Computed values

formula & case & theory & remark & energy above the polar Pca2_1 film [meV per formula unit] \\
\hline
tetragonal (P42/nmc) Hf0.5Zr0.5O2 with Sr on 6.25% of the cation sites and compensating vacancies on 3.12% of the O sites & clamped to the polar phase's (111) plane at +2% biaxial strain, in its own lowest orientation, one quasi-random Hf15Zr15Sr2O62 cell & r²SCAN+rVV10 & this method missed its lab check; the tetragonal cell is distorted, and is tetragonal only on average & -20.7 \\